Relaxed structures from a DFT study of Ge on Ga's site at the As core of the perfect 60° dislocation in GaAs (F-43m)

They can include metastable forms and reference structures, such as a clean host or a free molecule. Learned potentials proposed many of the starting structures, and made any amorphous part.

The defect in the dipole's cell (As288Ga287Ge, net moment 1 μB), relaxed in r2SCAN:
576
Lattice="18.9511 -19.7375 -0.8986 22.6495 19.7375 0.508 0 0 16.0337" pbc="T T T"
As 24.821 -0.433 -0.23
As 23.017 -3.709 0.008
Ga 18.342 -2.878 -0.004
Ga 25.324 -2.87 0.009
Ga 23.183 -6.172 0.139
As 16.105 -3.754 0.083
As 20.64 -16.855 0.208
Ga 23.015 -16.02 0.203
As 23.187 -13.557 0.234
As 25.607 -10.278 0.229
Ga 20.928 -9.451 0.221
As 20.875 -6.991 0.161
As 27.959 -6.923 0.205
Ga 16.274 -6.195 0.223
As 30.342 -3.437 0.182
Ga 16.12 -16.033 0.267
As 16.275 -13.579 0.326
Ga 25.552 -12.767 0.251
Ga 18.578 -12.739 0.265
As 18.623 -10.283 0.266
Ga 27.954 -9.44 0.271
Ga 30.302 -5.989 0.276
Ga 14.071 -9.486 0.386
As 14.017 -7.062 0.388
Ga 11.666 -2.991 0.429
As 11.139 -0.627 0.389
As 11.787 -10.292 0.51
Ga 32.88 -2.738 0.495
Ga 9.465 -6.399 0.638
As 7.155 -7.059 0.719
As 9.478 -3.991 0.744
As 40.429 -0.432 0.662
As 33.514 -0.317 0.728
Ga 35.918 0.444 0.683
As 36.462 2.869 0.836
Ga 5.172 -2.84 0.857
Ga 8.098 0.33 1.028
Ga 1.192 0.449 1.046
Ga 32.134 3.963 1.01
Ga 34.442 7.037 0.961
As 5.691 -0.431 1.071
As 8.815 2.729 1.143
As 32.129 6.355 1.063
As 29.897 3.113 1.159
Ga 27.56 7.074 1.249
Ga 29.812 10.265 1.165
Ga 11.363 3.448 1.273
As 11.315 5.998 1.254
Ga 13.653 6.923 1.332
As 13.659 9.443 1.278
As 27.519 9.496 1.262
Ga 25.33 13.59 1.34
Ga 25.448 3.739 1.413
As 18.408 6.152 1.411
As 25.313 6.187 1.356
Ga 20.714 6.982 1.407
As 20.671 9.444 1.379
Ga 16.003 10.272 1.352
Ga 22.974 10.282 1.354
As 23.029 12.74 1.383
As 16.066 12.759 1.356
Ga 18.425 13.559 1.398
As 25.513 16.043 1.43
As 14.448 -0.543 1.548
As 16.257 2.836 1.467
As 23.212 2.859 1.506
Ga 18.561 3.687 1.495
As 18.626 16.023 1.458
Ga 20.997 16.868 1.467
As 21.363 -0.441 1.749
Ga 16.681 0.39 1.668
Ga 23.62 0.419 1.732
As 28.274 -0.358 1.773
As 19.52 -3.716 2.023
Ga 21.798 -2.881 1.983
Ga 30.276 0.891 2.045
As 26.606 -3.657 2.057
Ga 14.95 -2.925 2.072
Ga 28.954 -2.768 2.118
Ga 19.531 -16.019 2.221
Ga 22.037 -12.732 2.24
As 22.092 -10.268 2.227
Ga 24.424 -9.454 2.223
As 17.423 -7.013 2.227
As 24.39 -6.979 2.159
Ga 19.702 -6.17 2.158
Ga 26.718 -6.136 2.184
As 17.198 -16.88 2.258
As 19.707 -13.561 2.262
Ga 15.179 -12.732 2.346
As 29.12 -10.321 2.294
Ga 17.484 -9.46 2.276
As 31.478 -6.888 2.311
As 15.2 -10.296 2.375
Ga 12.884 -6.275 2.41
As 12.767 -3.86 2.393
Ga 10.641 -9.539 2.539
Ga 33.856 -6.121 2.455
As 34.021 -3.638 2.505
As 10.626 -7.136 2.599
Ga 36.454 -2.861 2.569
As 36.978 -0.43 2.677
Ga 39.353 0.424 2.675
Ga 6.085 -6.237 2.753
Ge 8.469 -3.097 2.801
Ga 32.571 0.721 2.774
As 6.154 -3.776 2.858
Ga 35.459 3.785 2.861
As 35.538 6.21 2.944
As 2.266 -0.407 3.046
As 33.169 3.081 2.982
As 9.054 -0.716 3.08
Ga 4.634 0.45 3.077
As 5.195 2.87 3.105
Ga 7.641 3.619 3.136
Ga 30.993 7.108 3.092
As 30.964 9.512 3.148
Ga 28.763 3.904 3.179
As 7.759 6.108 3.161
As 28.714 6.314 3.236
Ga 10.139 6.889 3.236
As 12.674 2.702 3.316
Ga 12.489 10.321 3.262
Ga 26.396 10.307 3.283
As 26.426 12.751 3.33
Ga 13.156 0.238 3.432
As 26.598 2.912 3.423
Ga 14.996 3.637 3.43
As 14.88 6.12 3.36
As 21.885 6.161 3.415
Ga 17.209 6.966 3.402
Ga 24.164 7.007 3.364
As 17.181 9.443 3.364
As 24.115 9.46 3.35
Ga 19.51 10.264 3.383
As 19.574 12.73 3.4
Ga 21.901 13.567 3.396
Ga 24.429 16.899 3.441
As 19.769 2.858 3.524
Ga 22.044 3.703 3.496
As 22.1 16.026 3.461
As 17.899 -0.445 3.72
Ga 20.162 0.412 3.713
Ga 27.046 0.494 3.727
As 24.821 -0.433 3.778
As 23.016 -3.709 4.017
Ga 18.341 -2.877 4.006
Ga 25.323 -2.871 4.018
Ga 23.183 -6.172 4.148
As 16.103 -3.752 4.096
As 20.64 -16.855 4.218
Ga 23.016 -16.021 4.216
As 23.187 -13.557 4.243
As 25.607 -10.278 4.237
Ga 20.928 -9.451 4.23
As 20.875 -6.991 4.17
As 27.959 -6.923 4.213
Ga 16.273 -6.194 4.232
As 30.342 -3.437 4.191
Ga 16.12 -16.033 4.276
As 16.275 -13.579 4.336
Ga 25.552 -12.767 4.26
Ga 18.578 -12.739 4.274
As 18.623 -10.283 4.275
Ga 27.954 -9.44 4.279
Ga 30.302 -5.989 4.285
Ga 14.071 -9.485 4.395
As 14.017 -7.061 4.4
Ga 11.677 -3.024 4.411
As 11.14 -0.66 4.394
As 11.786 -10.291 4.523
Ga 32.88 -2.738 4.503
Ga 9.467 -6.402 4.615
As 7.157 -7.058 4.742
As 40.429 -0.432 4.67
As 33.513 -0.317 4.737
Ga 35.918 0.444 4.692
As 9.491 -3.997 4.756
As 36.462 2.869 4.845
Ga 5.168 -2.833 4.911
Ga 32.134 3.964 5.019
Ga 34.442 7.037 4.972
As 5.702 -0.425 5.082
Ga 8.119 0.328 5.095
Ga 1.193 0.449 5.058
As 8.819 2.734 5.137
As 32.129 6.355 5.073
As 29.897 3.113 5.168
Ga 29.812 10.266 5.176
Ga 11.365 3.452 5.282
As 11.316 6 5.261
Ga 13.654 6.924 5.341
Ga 27.56 7.074 5.257
As 13.659 9.444 5.286
As 27.519 9.496 5.272
Ga 25.449 3.739 5.422
As 18.407 6.152 5.42
As 25.313 6.187 5.364
Ga 20.713 6.982 5.415
As 20.671 9.444 5.387
Ga 16.004 10.272 5.36
Ga 22.974 10.282 5.362
As 23.029 12.74 5.39
As 16.066 12.759 5.364
Ga 18.425 13.559 5.407
Ga 25.331 13.591 5.354
As 25.511 16.044 5.423
As 16.257 2.836 5.477
As 23.212 2.86 5.515
Ga 18.561 3.687 5.504
As 18.626 16.023 5.466
Ga 20.997 16.868 5.476
As 14.442 -0.539 5.56
Ga 16.678 0.39 5.675
Ga 23.62 0.419 5.74
As 21.363 -0.441 5.757
As 28.274 -0.358 5.782
As 19.52 -3.716 6.032
Ga 21.798 -2.882 5.992
As 26.606 -3.657 6.066
Ga 14.931 -2.925 6.079
Ga 28.954 -2.768 6.127
Ga 30.276 0.892 6.053
Ga 19.531 -16.019 6.231
Ga 22.037 -12.732 6.249
As 22.092 -10.268 6.236
Ga 24.424 -9.454 6.232
As 17.421 -7.012 6.237
As 24.39 -6.979 6.168
Ga 19.701 -6.17 6.166
Ga 26.718 -6.136 6.193
As 17.198 -16.88 6.267
As 19.708 -13.561 6.271
As 29.12 -10.32 6.302
Ga 17.483 -9.459 6.285
As 31.479 -6.887 6.319
Ga 15.179 -12.731 6.355
As 15.199 -10.295 6.385
Ga 12.874 -6.27 6.42
As 12.745 -3.856 6.412
Ga 10.635 -9.519 6.545
Ga 33.856 -6.121 6.463
As 34.021 -3.638 6.513
As 10.611 -7.113 6.605
Ga 36.454 -2.861 6.578
As 36.978 -0.43 6.686
Ga 39.353 0.424 6.684
Ga 6.068 -6.213 6.772
Ga 8.442 -3.074 6.821
Ga 32.571 0.721 6.783
As 6.154 -3.78 6.872
Ga 35.459 3.785 6.871
As 33.169 3.081 6.991
As 35.538 6.21 6.954
As 9.051 -0.722 7.11
As 2.271 -0.409 7.053
Ga 4.642 0.447 7.093
As 5.2 2.868 7.114
Ga 7.649 3.615 7.144
Ga 30.993 7.111 7.101
Ga 28.763 3.905 7.187
As 7.761 6.106 7.167
As 28.714 6.315 7.245
Ga 10.14 6.891 7.245
As 30.964 9.515 7.159
As 12.674 2.709 7.325
Ga 12.49 10.321 7.27
Ga 26.391 10.304 7.293
As 26.422 12.742 7.341
As 26.599 2.912 7.432
Ga 14.995 3.641 7.439
As 14.881 6.124 7.368
As 21.883 6.159 7.424
Ga 17.21 6.968 7.41
Ga 24.161 7.005 7.373
As 17.182 9.444 7.372
As 24.112 9.456 7.359
Ga 19.51 10.265 7.391
As 19.575 12.731 7.407
Ga 21.902 13.567 7.405
Ga 24.437 16.896 7.449
Ga 13.156 0.245 7.45
As 19.768 2.857 7.532
Ga 22.043 3.702 7.504
As 22.105 16.026 7.467
As 17.896 -0.444 7.728
Ga 20.159 0.411 7.721
Ga 27.046 0.494 7.735
As 24.821 -0.433 7.787
As 23.016 -3.71 8.026
Ga 18.334 -2.878 8.012
Ga 25.323 -2.871 8.026
As 16.095 -3.751 8.102
As 20.643 -16.857 8.225
Ga 23.019 -16.022 8.224
As 25.608 -10.278 8.245
Ga 20.927 -9.451 8.238
As 20.874 -6.991 8.179
As 27.96 -6.922 8.221
Ga 16.267 -6.192 8.24
Ga 23.183 -6.173 8.156
As 30.342 -3.436 8.199
Ga 16.12 -16.033 8.285
As 16.274 -13.578 8.345
As 23.188 -13.557 8.251
Ga 25.553 -12.768 8.267
Ga 18.577 -12.738 8.283
As 18.622 -10.283 8.284
Ga 27.954 -9.439 8.287
Ga 30.302 -5.988 8.293
Ga 14.067 -9.481 8.403
As 14.01 -7.057 8.409
Ga 11.646 -3.013 8.439
As 11.143 -0.641 8.405
As 11.781 -10.283 8.528
Ga 32.881 -2.738 8.512
Ga 9.47 -6.372 8.642
As 7.16 -7.052 8.747
As 40.431 -0.433 8.678
As 33.514 -0.317 8.745
Ga 35.918 0.444 8.701
As 9.474 -3.989 8.761
Ga 5.164 -2.849 8.904
As 36.462 2.87 8.854
Ga 32.134 3.965 9.027
Ga 34.44 7.044 8.978
As 5.708 -0.436 9.091
Ga 8.129 0.341 9.091
Ga 1.196 0.446 9.065
As 32.129 6.356 9.081
As 8.822 2.745 9.154
As 29.897 3.114 9.176
Ga 29.81 10.275 9.185
Ga 11.362 3.456 9.29
As 11.317 6.004 9.27
Ga 13.654 6.927 9.349
Ga 27.559 7.075 9.266
As 13.66 9.446 9.295
As 27.519 9.496 9.281
Ga 25.448 3.739 9.43
As 18.407 6.152 9.428
As 25.313 6.186 9.373
Ga 20.713 6.982 9.424
As 20.67 9.444 9.396
Ga 16.004 10.273 9.368
Ga 22.973 10.281 9.371
As 23.027 12.739 9.399
As 16.067 12.76 9.372
Ga 18.426 13.559 9.415
Ga 25.327 13.591 9.362
As 25.503 16.043 9.439
As 16.257 2.837 9.485
As 23.212 2.859 9.523
Ga 18.56 3.687 9.512
As 18.628 16.023 9.474
Ga 21 16.868 9.483
As 14.447 -0.539 9.57
Ga 16.679 0.391 9.687
Ga 23.619 0.419 9.748
As 21.362 -0.441 9.765
As 28.274 -0.358 9.79
As 19.516 -3.715 10.039
Ga 21.794 -2.882 9.999
As 26.606 -3.657 10.074
Ga 14.933 -2.925 10.091
Ga 28.954 -2.768 10.135
Ga 30.276 0.892 10.061
Ga 19.533 -16.02 10.238
As 22.093 -10.268 10.244
Ga 24.425 -9.456 10.24
As 17.418 -7.011 10.244
As 24.39 -6.98 10.176
Ga 19.698 -6.17 10.174
Ga 26.718 -6.136 10.201
As 17.199 -16.881 10.274
As 19.708 -13.562 10.278
Ga 22.038 -12.732 10.256
As 29.12 -10.318 10.311
Ga 17.481 -9.457 10.293
As 31.479 -6.887 10.327
Ga 15.177 -12.728 10.363
As 15.196 -10.292 10.393
Ga 12.87 -6.264 10.431
As 12.75 -3.851 10.42
Ga 33.857 -6.12 10.472
As 34.023 -3.638 10.522
Ga 10.636 -9.522 10.558
As 10.613 -7.121 10.618
Ga 36.457 -2.861 10.586
As 36.979 -0.431 10.694
Ga 39.354 0.422 10.691
Ga 6.068 -6.208 10.773
Ga 8.458 -3.09 10.813
Ga 32.571 0.722 10.791
As 6.16 -3.777 10.874
Ga 35.458 3.789 10.878
As 33.169 3.081 10.999
As 35.535 6.215 10.961
As 9.051 -0.726 11.11
As 2.271 -0.411 11.062
Ga 4.644 0.443 11.092
As 5.202 2.867 11.122
Ga 30.992 7.112 11.109
Ga 7.649 3.624 11.153
Ga 28.762 3.905 11.196
As 7.76 6.112 11.178
As 30.963 9.516 11.165
As 12.673 2.71 11.331
As 28.714 6.315 11.253
Ga 10.14 6.893 11.253
Ga 12.49 10.323 11.279
Ga 26.39 10.306 11.3
As 26.423 12.742 11.348
As 26.598 2.912 11.44
Ga 14.994 3.64 11.447
As 14.881 6.124 11.376
As 21.883 6.159 11.432
Ga 17.209 6.968 11.419
Ga 24.161 7.005 11.381
As 17.182 9.444 11.381
As 24.111 9.456 11.367
Ga 19.51 10.265 11.4
As 19.573 12.73 11.416
Ga 21.9 13.567 11.413
Ga 13.149 0.245 11.451
As 19.768 2.857 11.541
Ga 22.043 3.702 11.512
As 22.1 16.025 11.478
Ga 24.43 16.895 11.459
As 17.899 -0.444 11.737
Ga 20.16 0.411 11.73
Ga 27.045 0.494 11.743
As 24.821 -0.433 11.795
As 23.016 -3.71 12.032
Ga 18.336 -2.878 12.023
Ga 25.323 -2.871 12.034
As 16.097 -3.751 12.114
As 20.642 -16.857 12.233
Ga 23.019 -16.022 12.229
Ga 20.927 -9.451 12.246
As 20.874 -6.991 12.186
As 27.96 -6.922 12.23
Ga 16.267 -6.191 12.25
Ga 23.183 -6.173 12.164
As 30.342 -3.436 12.208
Ga 16.12 -16.033 12.291
As 23.188 -13.557 12.26
Ga 25.553 -12.768 12.278
Ga 18.578 -12.738 12.289
As 18.622 -10.283 12.29
As 25.608 -10.279 12.255
Ga 27.954 -9.44 12.296
Ga 30.302 -5.988 12.302
As 16.275 -13.579 12.351
Ga 14.067 -9.479 12.414
As 14.01 -7.055 12.418
Ga 11.646 -3.011 12.443
As 11.139 -0.639 12.411
As 11.782 -10.284 12.541
Ga 32.88 -2.738 12.52
Ga 9.47 -6.37 12.648
As 7.16 -7.052 12.75
As 40.43 -0.433 12.687
Ga 35.918 0.444 12.708
As 9.474 -3.987 12.778
As 33.514 -0.317 12.753
Ga 5.164 -2.85 12.897
As 36.462 2.87 12.86
Ga 32.134 3.965 13.035
Ga 34.44 7.044 12.989
As 5.707 -0.437 13.097
Ga 8.126 0.341 13.081
Ga 1.194 0.446 13.07
As 32.129 6.356 13.089
As 8.82 2.745 13.162
As 29.897 3.114 13.184
Ga 29.811 10.275 13.191
Ga 11.361 3.456 13.296
As 11.317 6.003 13.278
Ga 27.559 7.075 13.274
As 13.659 9.446 13.303
As 27.519 9.496 13.288
Ga 25.448 3.739 13.439
As 18.407 6.152 13.436
As 25.313 6.186 13.381
Ga 13.654 6.926 13.357
Ga 20.713 6.982 13.432
As 20.67 9.444 13.404
Ga 16.004 10.273 13.377
Ga 22.973 10.281 13.379
As 23.027 12.739 13.408
As 16.067 12.76 13.381
Ga 18.426 13.559 13.424
Ga 25.327 13.591 13.366
As 25.503 16.043 13.447
As 16.256 2.836 13.493
As 23.212 2.859 13.532
Ga 18.559 3.687 13.52
As 18.628 16.022 13.484
Ga 21 16.867 13.495
As 14.446 -0.54 13.574
Ga 16.678 0.389 13.694
As 21.363 -0.441 13.774
As 28.274 -0.358 13.799
Ga 23.62 0.419 13.757
As 19.521 -3.716 14.047
Ga 21.798 -2.882 14.008
As 26.606 -3.657 14.082
Ga 14.932 -2.923 14.102
Ga 28.954 -2.768 14.143
Ga 30.276 0.892 14.069
Ga 19.531 -16.019 14.245
Ga 24.424 -9.454 14.248
As 24.39 -6.979 14.184
Ga 19.701 -6.17 14.182
Ga 26.718 -6.136 14.209
As 17.198 -16.88 14.282
As 19.707 -13.561 14.286
Ga 22.037 -12.732 14.264
As 22.092 -10.267 14.252
As 29.12 -10.32 14.32
Ga 17.484 -9.459 14.3
As 17.422 -7.013 14.251
As 31.478 -6.888 14.336
Ga 15.179 -12.731 14.37
As 15.199 -10.295 14.399
Ga 12.872 -6.262 14.442
As 12.743 -3.848 14.431
Ga 33.856 -6.121 14.48
As 34.021 -3.638 14.53
Ga 10.635 -9.519 14.57
As 10.611 -7.113 14.629
Ga 36.454 -2.861 14.594
As 36.978 -0.43 14.702
Ga 39.353 0.424 14.7
Ga 6.068 -6.212 14.773
Ga 8.446 -3.072 14.81
Ga 32.571 0.721 14.799
As 6.157 -3.779 14.875
Ga 35.459 3.784 14.886
As 33.169 3.081 15.007
As 35.538 6.209 14.968
As 9.06 -0.719 15.105
As 2.267 -0.41 15.07
Ga 4.636 0.447 15.089
As 5.198 2.867 15.13
Ga 30.994 7.111 15.117
Ga 7.647 3.615 15.163
Ga 28.763 3.905 15.204
As 7.76 6.106 15.189
As 30.964 9.515 15.172
As 12.674 2.71 15.338
As 28.714 6.315 15.262
Ga 10.14 6.89 15.262
Ga 12.489 10.321 15.287
Ga 26.391 10.304 15.307
As 26.599 2.913 15.448
As 14.881 6.123 15.385
As 21.883 6.159 15.441
Ga 17.209 6.967 15.427
Ga 24.161 7.005 15.389
As 17.182 9.444 15.39
As 24.112 9.456 15.375
Ga 19.51 10.265 15.409
As 19.574 12.731 15.425
As 26.422 12.742 15.354
Ga 21.901 13.567 15.422
Ga 13.155 0.247 15.456
As 19.768 2.857 15.549
Ga 14.995 3.64 15.455
Ga 22.043 3.702 15.521
As 22.105 16.025 15.49
Ga 24.438 16.895 15.469
As 17.899 -0.445 15.745
Ga 20.161 0.411 15.738
Ga 27.046 0.494 15.752
